Calculations on a C-on-B substitution adjacent to a C-on-B substitution in boron nitride (F-43m) (charge -1, spin 1/2, about C1 symmetry, nucleus: B with 4 N at 1.49 to 1.59 Å, 2.81 Å from the atom with the most spin) with PBEsol on HSE06 geometries (remark: this charge is never the stable one) yield an isotropic ¹¹B hyperfine coupling a of -6.26 MHz, an axial ¹¹B hyperfine coupling b (A∥ = a + 2b) of 1.30 MHz, a quadrupole coupling eQVzz/h of ¹¹B of -0.76 MHz and a net spin on the atom (in its Voronoi cell) of 0.007 electrons.